{"compound": "CaYAuSn intermetallic", "space_group": "F-43m, No. 216", "system": "(110) facet, 12.9 Å film", "method": "PBEsol", "computed bandgap energy [eV]": 0.00}
{"compound": "Nb2Ni7 intermetallic", "space_group": "C2/m, No. 12", "system": "(001) facet, 17.6 Å film", "method": "PBEsol", "computed bandgap energy [eV]": 0.00}
{"compound": "Sr2LiPd4Sb3 (strontium lithium palladium antimonide)", "space_group": "P-4m2, No. 115", "method": "PBEsol", "computed bandgap energy [eV]": 0.00}
{"compound": "IrNiCuAl intermetallic", "space_group": "F-43m, No. 216", "system": "(110) facet, 4.1 Å film", "method": "HSE06", "computed bandgap energy [eV]": 0.00}
{"compound": "NbCu2 intermetallic", "space_group": "P63/mmc, No. 194", "system": "(10-10) facet, 8.4 Å film", "method": "HSE06", "computed bandgap energy [eV]": 0.00}
{"compound": "BaPdTe (barium palladium telluride)", "space_group": "I41md, No. 109", "system": "(110) facet, 11.4 Å film", "method": "BEEF-vdW", "computed bandgap energy [eV]": 0.47}
{"compound": "CaPtH4 (calcium platinum hydride)", "space_group": "Immm, No. 71", "system": "(100) facet, 5.8 Å film", "method": "HSE06", "computed bandgap energy [eV]": 2.36}
{"compound": "Cs2NH5", "space_group": "Cm, No. 8", "system": "(010) facet, 6.6 Å film", "method": "HSE06", "computed bandgap energy [eV]": 3.31}